DFT results

Ca2MnO4 (Pbam); hybrid DFT (HSE06); formation energy: -2.48 eV per atom
Y2Ni4Al3 (Cmce); DFT (r2SCAN); density: 5.81 g/cm³; energy above competing phases: 51 meV/atom; cohesive energy: 4.74 eV/atom; states at Fermi level: 0.56 per eV per atom
(120)-oriented orthorhombic TmAlO3 surface; DFT (r2SCAN); surface energy: 1.95 J/m²
Y2SeS2 (Ibca); r2SCAN+rVV10; formation energy: -2.33 eV per atom